DFT results

DFT-PBEsol predicts that Ca4 Sb2 Se1 (P-6m2, hexagonal) has a bulk modulus K of 35 GPa.